First-principles data

HSE06 run on Ca3MgSe4 (space group Cmmm) finished: calculated band gap = 3.11 eV
r2SCAN run on ZrCoBi2 (space group P3m1) finished: calculated band gap = 0.00 eV
HSE06 run on HfSn3F12 (space group P-1) finished: calculated band gap = 5.25 eV
HSE06 run on Hf3Al3C (space group Fd-3m) finished: calculated band gap = 0.00 eV
evGW0 run on 2H-AuAlO2 (space group P63/mmc) finished: calculated band gap = 2.02 eV
HSE06 run on BiCu2SbS4 (space group Pm) finished: calculated band gap = 0.95 eV
PBEsol run on Be15In2Ge15N32 (space group P1) finished: calculated band gap = 2.88 eV
r2SCAN+rVV10 run on BaHgTe2 (space group I4/mcm) finished: calculated band gap = 1.37 eV
r2SCAN+rVV10 run on α-BeO finished: calculated band gap = 8.54 eV; vs observed: band gap = 10.4 eV
HSEsol run on Li6TlSn8Br24 (space group C2) finished: calculated band gap = 1.79 eV
HSE06 run on Mo2SiO8 (space group C2221) finished: calculated band gap = 2.36 eV
HSE06 run on AcAlF6 (space group R-3) finished: calculated band gap = 10.02 eV
r2SCAN+U run on La2Ti2O7 (space group Cmc21) finished: calculated band gap = 3.35 eV; vs observed: La2Ti2O7 (P21): optical gap = 4.0 eV
r2SCAN run on Co2Zn11 (space group I-43m) finished: calculated band gap = 0.00 eV
r2SCAN run on Ga4Si3P3N13 (space group P-43n) finished: calculated band gap = 3.30 eV
r2SCAN run on ordered Co3Ge0.5Si0.5 (space group P-3m1) finished: calculated band gap = 0.00 eV
r2SCAN run on Co2Pt3 (space group R-3m) finished: calculated band gap = 0.00 eV
HSE06 run on Cd(OH)F (space group P63mc) finished: calculated band gap = 3.89 eV
HSE06+D3 run on KMg2BiTe (space group Pnma) finished: calculated band gap = 1.67 eV
HSE06 run on Ba2Ca2MgSi2N6 (space group C2/c) finished: calculated band gap = 3.25 eV
r2SCAN run on NiPtPb3 (space group Pmma), no spin finished: calculated band gap = 0.00 eV
HSE06 run on LiPrO2 (space group P21/c) (remark: 4f levels left out) finished: calculated band gap = 4.96 eV
r2SCAN run on TlMg5Cd2InSe8 (space group P2/m) finished: calculated band gap = 0.80 eV
r2SCAN run on Fe4CoAs4 (space group Cm) finished: calculated band gap = 0.00 eV
G0W0 with spin-orbit coupling run on KAlTe2 (space group I-42d) finished: calculated band gap = 3.47 eV
HSE06 run on Mg3ZnS4 (space group Pmn21) finished: calculated band gap = 4.25 eV
r2SCAN+U+rVV10 run on GdTi16Ge15O47N (space group P1) finished: calculated band gap = 1.27 eV
HSE06 run on Rb2HfO2(O2) (space group C2/c) finished: calculated band gap = 5.40 eV
PBEsol run on TaGe2 (space group P6222) finished: calculated band gap = 0.00 eV; vs observed: band gap = 0 eV (C40, a metal, no gap)
HSE06 run on KTiO(OH)3 (space group P213) finished: calculated band gap = 6.42 eV
r2SCAN run on LiCu3HfS4 (space group P-43m) finished: calculated band gap = 2.24 eV
r2SCAN run on Ce3BiGe4O16 (space group C222) finished: calculated band gap = 0.00 eV